Within LAK on r2SCAN geometries, an O atom (bonded to 4 Zn at 1.94 to 2.08 Å) in amorphous In-Ga-Zn oxide (In:Ga:Zn = 1:1:4) (defect-free, quenched sample 4) (remark: such values missed their lab check; a learned potential made the glass; the sign means little, as η is near 1) is found to have a quadrupole coupling C_Q of ¹⁷O of 3.21 MHz.

An O atom (bonded to 1 In and 2 Ga at 1.82 to 2.16 Å) in In-Ga-Zn oxide (amorphous, 1:3:2 metal atomic ratio) (quenched structure 1, no defects) was studied in LAK on r2SCAN geometries (remark: such values missed their lab check; a learned potential made the glass), where its quadrupole coupling C_Q of ¹⁷O equals 3.62 MHz.

An O atom (bonded to 3 In and 1 Zn at 2.09 to 2.18 Å) in In-Ga-Zn oxide (amorphous, 3:1:2 metal atomic ratio) (quenched structure 7, no defects) was studied in HSE06 on r2SCAN geometries (remark: such values missed their lab check; a learned potential made the glass; the sign means little, as η is near 1), where its quadrupole coupling C_Q of ¹⁷O equals -1.73 MHz.

An O atom (bonded to 4 In; 3.06 Å from the defect) at interstitial H (charge +1; as a hydroxyl; nearest metals Ga at 2.3 Å, Zn at 2.5 Å, Zn at 2.5 Å, In at 2.6 Å and Zn at 2.7 Å) in a-InGaZnO4 was studied in HSE06 on r2SCAN geometries (remark: such values missed their lab check; a learned potential made the glass), where its quadrupole coupling C_Q of ¹⁷O equals 3.72 MHz.

Within LAK on r2SCAN geometries, an O atom (of a hydroxyl; neighbours In at 2.16 Å (which has 6 O), In at 2.31 Å (6 O); H at 0.969 Å; 0.97 Å from the defect) at interstitial H (charge +1; as a hydroxyl; nearest metals In at 2.6 Å, In at 2.7 Å, Zn at 2.7 Å, Zn at 2.8 Å and Zn at 3.0 Å) in In-Ga-Zn oxide (amorphous, 2:1:2 metal atomic ratio) (remark: such values missed their lab check; a learned potential made the glass) is found to have a quadrupole coupling C_Q of ¹⁷O of -6.98 MHz and a field-gradient asymmetry η of 0.16.

Within HSE06 on r2SCAN geometries, an O atom (bonded to 1 Ga and 3 Zn; 3.40 Å from the defect) at interstitial H (charge +1; as a hydroxyl; nearest metals Zn at 2.3 Å, Zn at 2.4 Å, Zn at 2.5 Å, Zn at 2.7 Å and Zn at 3.0 Å) in a-Ga-Zn-O (cation ratio Ga:Zn = 1:5) (remark: such values missed their lab check; a learned potential made the glass) is found to have a quadrupole coupling C_Q of ¹⁷O of -4.04 MHz.

Within HSE06 on r2SCAN geometries, an O atom (bonded to 4 Zn; 3.12 Å from the defect) at an O vacancy (charge +2; the missing O was bonded to 2 Ga and 1 Zn; nearest metals Ga at 2.1 Å, Zn at 2.4 Å, Zn at 3.1 Å, Ga at 3.2 Å and Zn at 3.5 Å) in In-Ga-Zn oxide (amorphous, 1:1:2 metal atomic ratio) (remark: such values missed their lab check; a learned potential made the glass) is found to have a quadrupole coupling C_Q of ¹⁷O of -2.77 MHz.

An O atom (bonded to 4 In; 3.11 Å from the defect) at an O vacancy holding one H (charge +1; as H on metal; the missing O was bonded to 4 In; nearest metals In at 2.1 Å, In at 2.2 Å, In at 2.3 Å, In at 2.6 Å and In at 3.5 Å) in In-Ga-Zn oxide (amorphous, 10:1:1 metal atomic ratio) was studied in LAK on r2SCAN geometries (remark: such values missed their lab check; a learned potential made the glass), where its quadrupole coupling C_Q of ¹⁷O equals -2.33 MHz.

An O atom (bonded to 1 In and 2 Ga at 1.81 to 2.28 Å) in amorphous In-Ga oxide (In:Ga = 1:2) (defect-free, quenched sample 1) was studied in r2SCAN with semicore states (remark: such values missed their lab check; a learned potential made the glass), where its quadrupole coupling C_Q of ¹⁷O equals 6.08 MHz.

Within r²SCAN, an O atom (bonded to 3 In and 1 Ga at 1.93 to 2.30 Å) in amorphous In-Ga-Zn oxide (In:Ga:Zn = 4:1:1) (defect-free, quenched sample 1) (remark: such values missed their lab check; a learned potential made the glass; the sign means little, as η is near 1) is found to have a quadrupole coupling C_Q of ¹⁷O of -1.62 MHz and a field-gradient asymmetry η of 1.

An O atom (bonded to 3 Ga at 1.87 to 2.06 Å) in amorphous Ga2O3 (defect-free, quenched sample 1) was studied in LAK on r2SCAN geometries (remark: such values missed their lab check; a learned potential made the glass), where its quadrupole coupling C_Q of ¹⁷O equals -4.05 MHz.

An O atom (bonded to 3 Ga at 1.83 to 1.89 Å) in amorphous Ga-Zn oxide (Ga:Zn = 2:1) (defect-free, quenched sample 2) was studied in r²SCAN (remark: such values missed their lab check; a learned potential made the glass), where its quadrupole coupling C_Q of ¹⁷O equals 5.17 MHz and its field-gradient asymmetry η equals 0.42.

Within HSE06 on r2SCAN geometries, an O atom (bonded to 3 In and 1 Ga at 1.91 to 2.35 Å) in amorphous In-Ga-Zn oxide (In:Ga:Zn = 3:2:1) (defect-free, quenched sample 2) (remark: such values missed their lab check; a learned potential made the glass) is found to have a quadrupole coupling C_Q of ¹⁷O of 1.78 MHz.

An O atom (of a hydroxyl; neighbours Ga at 1.96 Å (which has 5 O), Ga at 2.02 Å (5 O), Ga at 2.30 Å (5 O); H at 0.974 Å; 0.97 Å from the defect) at interstitial H (charge -1; as a hydroxyl; nearest metals Ga at 2.5 Å, Ga at 2.6 Å, Ga at 2.6 Å, Ga at 2.7 Å and Ga at 2.8 Å) in amorphous Ga-Zn oxide (Ga:Zn = 5:1) was studied in HSE06 on r2SCAN geometries (remark: such values missed their lab check; a learned potential made the glass; metals trap two of the electrons, and in HSE06 such forms are almost never as stable as charge +1), where its quadrupole coupling C_Q of ¹⁷O equals -6.85 MHz and its field-gradient asymmetry η equals 0.36.

Within r²SCAN, an O atom (bonded to 3 In; 2.95 Å from the defect) at an O vacancy (charge +2; the missing O was bonded to 2 In and 1 Ga; nearest metals In at 2.1 Å, Ga at 2.4 Å, In at 2.8 Å, In at 3.1 Å and In at 3.5 Å) in a-In-Ga-O (cation ratio In:Ga = 3:1) (remark: such values missed their lab check; a learned potential made the glass; includes a lasting rearrangement of the glass) is found to have a quadrupole coupling C_Q of ¹⁷O of 6.13 MHz and a field-gradient asymmetry η of 0.30.

An O atom (bonded to 3 In and 1 Zn; 2.98 Å from the defect) at an O vacancy holding one H (charge +1; as H on metal; the missing O was bonded to 3 In; nearest metals In at 2.1 Å, In at 2.2 Å, In at 2.4 Å, In at 3.1 Å and In at 3.2 Å) in amorphous In-Ga-Zn oxide (In:Ga:Zn = 4:2:3) was studied in LAK on r2SCAN geometries (remark: such values missed their lab check; a learned potential made the glass; the sign means little, as η is near 1), where its quadrupole coupling C_Q of ¹⁷O equals 2.47 MHz.